Crystal  Symmetry  Case  Method  Theoretical E_g [eV]
ordered Cs0.75Rb0.25AsH  P1  under 3 GPa pressure  GLLB-SC  1.46
Al3BN2P2  P-4m2  under 12 GPa pressure  PBE0-1/3  2.18